{"compound": "Al2SbAs", "space_group": "No. 115", "system": "(001) surface, terminated by half a plane of Al, with As beneath and, on the other side, terminated by half a plane of Al, with Sb beneath", "method": "r²SCAN+rVV10", "mean surface energy γ [J/m^2]": 1.11, "energy of the lowest unoccupied surface state below the CBM [eV]": 0.12, "mean tensile surface stress τ (in-plane average) [N/m]": 0.1}
{"compound": "SrGaAl", "space_group": "No. 187", "system": "(10-11) surface, Ga-terminated, with Sr beneath and, on the other side, Al-terminated, with Sr beneath", "method": "r²SCAN", "mean surface energy γ [J/m^2]": 0.84, "mean tensile surface stress τ (in-plane average) [N/m]": 0.1}
{"compound": "AgPdF5", "space_group": "No. 71", "system": "(110) surface, F-terminated, with F and AgPdF2 beneath and, on the other side, F-terminated, with AgPdF2 beneath", "method": "r²SCAN", "mean surface energy γ [J/m^2]": 0.31, "mean tensile surface stress τ (in-plane average) [N/m]": 0.9}
{"compound": "Nb3VSn2C2", "space_group": "P3m1", "system": "(0001) surface, ending in V over C and, on the other side, ending in Sn over Nb, C, Nb, Sn and Nb", "method": "r²SCAN", "mean surface energy γ [J/m^2]": 1.73, "mean tensile surface stress τ (in-plane average) [N/m]": 2.5}
{"compound": "Mg4RhIrGe2", "space_group": "P-6m2", "system": "(10-11) surface, ending in half a plane of Mg over Mg, MgGe and Ir and, on the other side, ending in half a plane of Mg over MgGe and Rh", "method": "r²SCAN", "mean surface energy γ [J/m^2]": 1.30, "mean tensile surface stress τ (in-plane average) [N/m]": 1.4}
{"compound": "Sr3CuRhO6", "space_group": "No. 15", "system": "(001) surface, Sr-terminated, with O beneath and, on the other side, O-terminated, with SrCu beneath", "method": "r²SCAN", "mean surface energy γ [J/m^2]": 1.25, "mean tensile surface stress τ (in-plane average) [N/m]": 0.3}
{"compound": "Sc2ZrZnN", "space_group": "No. 123", "system": "(100) surface, ScZn-terminated, with ScZrN beneath and, on the other side, ScZrN-terminated, with ScZn beneath", "method": "r²SCAN", "mean surface energy γ [J/m^2]": 1.55, "mean tensile surface stress τ (in-plane average) [N/m]": 1.4}
{"compound": "YPdSn", "space_group": "P-62m", "system": "(11-21) surface, ending in 2 Pd over 2 Y and, on the other side, ending in PdSn over Y", "method": "r²SCAN", "mean surface energy γ [J/m^2]": 1.09, "mean tensile surface stress τ (in-plane average) [N/m]": 1.4}
{"compound": "Ti3Mn2Cu", "space_group": "No. 123", "system": "(001) surface, Ti-terminated, with Mn, Ti and Mn beneath and, on the other side, Cu-terminated, with Ti beneath", "method": "r²SCAN", "mean surface energy γ [J/m^2]": 1.83, "mean tensile surface stress τ (in-plane average) [N/m]": 3.6}
{"compound": "ZnSn2O5", "space_group": "No. 63", "system": "(001) surface, ZnO-terminated, with O beneath and, on the other side, O-terminated, with SnO beneath", "method": "r²SCAN", "mean surface energy γ [J/m^2]": 1.12, "energy of the lowest unoccupied surface state below the CBM [eV]": 0.27, "mean tensile surface stress τ (in-plane average) [N/m]": 0.4}
{"compound": "Sc5Ag4Si6", "space_group": "Immm", "system": "(011) surface, ending in Ag over Si and, on the other side, ending in Si over Sc", "method": "r²SCAN", "mean surface energy γ [J/m^2]": 1.20, "mean tensile surface stress τ (in-plane average) [N/m]": 1.3}
{"compound": "SrLa3Te4", "space_group": "No. 65", "system": "(110) surface, SrLa-terminated, with 2 Te beneath and, on the other side, terminated by 2 Te, with 2 La beneath", "method": "r²SCAN+rVV10", "mean surface energy γ [J/m^2]": 1.06, "mean tensile surface stress τ (in-plane average) [N/m]": 0.1}
{"compound": "Zr3CoNiPdAl3", "space_group": "No. 174", "system": "(10-10) surface, Al-terminated, with NiAl beneath and, on the other side, Pd-terminated, with Zr beneath", "method": "r²SCAN", "mean surface energy γ [J/m^2]": 2.07, "mean tensile surface stress τ (in-plane average) [N/m]": 1.2}
{"compound": "MnCo3Ga2", "space_group": "Cmmm", "system": "(001) surface, ending in MnGa2 over 3 Co and, on the other side, ending in 3 Co over MnGa2", "method": "r²SCAN", "mean surface energy γ [J/m^2]": 2.07, "mean tensile surface stress τ (in-plane average) [N/m]": 2.1}
{"compound": "B19 TiPd", "space_group": "Pmma", "system": "(101) surface, ending in Pd over Pd and, on the other side, ending in Ti over Ti", "method": "r²SCAN", "mean surface energy γ [J/m^2]": 1.94, "mean tensile surface stress τ (in-plane average) [N/m]": 0.6}
{"compound": "WRu7", "space_group": "No. 187", "system": "(0001) surface, terminated by 4 Ru, with WRu3 beneath and, on the other side, WRu3-terminated, with 4 Ru beneath", "method": "r²SCAN", "mean surface energy γ [J/m^2]": 2.78, "mean tensile surface stress τ (in-plane average) [N/m]": 2.8}
{"compound": "pyrochlore Bi2Pt2O7", "system": "(110) surface, terminated by 2 O, with BiPt beneath and, on the other side, BiPtO3-terminated, with 2 O beneath", "method": "r²SCAN", "mean surface energy γ [J/m^2]": 0.95, "mean tensile surface stress τ (in-plane average) [N/m]": -0.2}
{"compound": "Ba3Mn2IrO9", "space_group": "R-3m", "system": "(10-11) surface, ending in BaO over Ba and, on the other side, ending in Ba over O", "method": "r²SCAN", "mean surface energy γ [J/m^2]": 0.78, "mean tensile surface stress τ (in-plane average) [N/m]": 1.0}
{"compound": "Mg2HgZnSe4", "space_group": "I-42m", "system": "(001) surface, ending in half a plane of HgZn over 2 Se", "method": "r²SCAN+rVV10", "mean surface energy γ [J/m^2]": 0.64, "mean tensile surface stress τ (in-plane average) [N/m]": 0.0}
{"compound": "ZrAuIn", "space_group": "F-43m", "system": "(311) surface, ending in half a plane of Au over In and, on the other side, ending in half a plane of Au over Zr", "method": "r²SCAN", "mean surface energy γ [J/m^2]": 1.81, "mean tensile surface stress τ (in-plane average) [N/m]": 0.8}
{"compound": "Nb5Bi", "space_group": "No. 65", "system": "(110) surface, Nb-terminated, with Nb, Nb, Nb and Nb beneath and, on the other side, Bi-terminated, with Nb beneath", "method": "r²SCAN", "mean surface energy γ [J/m^2]": 1.81, "mean tensile surface stress τ (in-plane average) [N/m]": 3.3}
{"compound": "BaRh2GeP", "space_group": "I4mm", "system": "(101) surface, ending in P over Rh and, on the other side, ending in Ge over Rh", "method": "r²SCAN", "mean surface energy γ [J/m^2]": 1.17, "mean tensile surface stress τ (in-plane average) [N/m]": 0.9}
{"compound": "Heusler Rh2MnGe", "space_group": "Fm-3m", "system": "(100) surface, ending in 2 Rh over MnGe and, on the other side, ending in MnGe over 2 Rh", "method": "r²SCAN", "mean surface energy γ [J/m^2]": 2.08, "mean tensile surface stress τ (in-plane average) [N/m]": 3.8}
{"compound": "ZnCr2O4", "space_group": "No. 227", "system": "(311) surface, terminated by half a plane of Cr, with 3 O beneath", "method": "r²SCAN+U", "mean surface energy γ [J/m^2]": 2.03, "energy of occupied surface states above the valence band maximum [eV]": 1.25, "energy of the lowest unoccupied surface state below the CBM [eV]": 1.00, "mean tensile surface stress τ (in-plane average) [N/m]": 0.1}
{"compound": "MnC2O4·2H2O", "space_group": "No. 15", "system": "(20-1) surface, MnC2O4-terminated, with 2 H beneath and, on the other side, terminated by 2 H, with O beneath", "method": "r²SCAN+U+rVV10", "mean surface energy γ [J/m^2]": 0.35, "mean tensile surface stress τ (in-plane average) [N/m]": 0.6}
{"compound": "MnCo3Ga4", "space_group": "No. 123", "system": "(001) surface, Mn-terminated, with Ga beneath and, on the other side, Ga-terminated, with Co, Ga, Co, Ga and Co beneath", "method": "r²SCAN", "mean surface energy γ [J/m^2]": 1.58, "mean tensile surface stress τ (in-plane average) [N/m]": 1.2}
{"compound": "Fe2MoAl", "space_group": "No. 225", "system": "(111) surface, Al-terminated, with Fe beneath and, on the other side, Fe-terminated, with Mo beneath", "method": "r²SCAN", "mean surface energy γ [J/m^2]": 2.65, "mean tensile surface stress τ (in-plane average) [N/m]": 1.2}
{"compound": "TiCoPtZn", "space_group": "No. 216", "system": "(111) surface, Zn-terminated, with Pt beneath and, on the other side, Co-terminated, with Ti beneath", "method": "r²SCAN", "mean surface energy γ [J/m^2]": 2.32, "mean tensile surface stress τ (in-plane average) [N/m]": 0.1}
{"compound": "Sr2AgZn7", "space_group": "P-4m2", "system": "(100) surface, ending in SrAgZn3 over SrZn4 and, on the other side, ending in SrZn4 over SrAgZn3", "method": "r²SCAN", "mean surface energy γ [J/m^2]": 0.88, "mean tensile surface stress τ (in-plane average) [N/m]": 0.3}
{"compound": "TiAl3-type VPt3", "system": "(101) surface, Pt-terminated, with Pt and V beneath and, on the other side, Pt-terminated, with V beneath", "method": "r²SCAN", "mean surface energy γ [J/m^2]": 2.60, "mean tensile surface stress τ (in-plane average) [N/m]": 2.5}
{"compound": "CaSiP2", "space_group": "No. 92", "system": "(102) surface, terminated by 2 Ca (out of Ca3Si), with Si (out of Ca3Si) and P beneath and, on the other side, P-terminated, with 3 Ca (out of Ca3Si), CaSi (out of Ca3Si) and P beneath", "method": "r²SCAN", "mean surface energy γ [J/m^2]": 0.78, "mean tensile surface stress τ (in-plane average) [N/m]": -0.2}
{"compound": "HfTiPd2Cu2In2", "space_group": "No. 115", "system": "(001) surface, TiIn-terminated, with PdCu beneath and, on the other side, PdCu-terminated, with HfIn beneath", "method": "r²SCAN", "mean surface energy γ [J/m^2]": 1.81, "mean tensile surface stress τ (in-plane average) [N/m]": 2.6}